[DFT (LDA)] ZrO2 in C2/m, (100) surface, 12.6 Å film (remark: doubtful: it includes the strain energy of another functional's geometry): surface formation energy = 1.05 J m⁻² [expt.: ZrO2 (phase not stated): mean surface energy = 0.6 J/m²]
[PBE+D3(BJ)] tetragonal ZnLa2O4 in No. 139: calculated energy gap = 0.40 eV
[DFT (PBEsol)] Li2NbBiO6 in R-3, (11-20) surface, 10.4 Å film: calculated energy gap = 0.97 eV
[DFT (PBEsol)] orthorhombic CoNiAs2 in No. 58: mean density of states in a window of roughly ±0.4 eV centred on EF = 0.664 states/eV per atom
[SevenNet-l3i5 (machine-learned potential)] monoclinic ordered Zr0.5Ti0.5Ge0.5Si1.5 in No. 5: ΔHf = -0.51 eV per atom
[PET-OMat-S (machine-learned potential)] K2PdH4 in I4/mmm, neutral K vacancy, 35-atom cell, from the pure elements: E_form = 0.91 eV
[DFT (PBEsol)] IrPtGeSi in Pmc21: mean density of states in a window of roughly ±0.4 eV centred on EF = 0.181 states/eV per atom
[DFT (PBE)] CuInO2 in P3m1, (11-20) surface, 5.2 Å film: surface formation energy = 0.60 J m⁻²